Formula, Symmetry, System, Theory, Computed band gap [eV]
B2AsP, P-4m2, 4/4 superlattice, r²SCAN, 0.93
In8TeSeS2, Pmm2, 2/2 superlattice, HSE12s, 0.00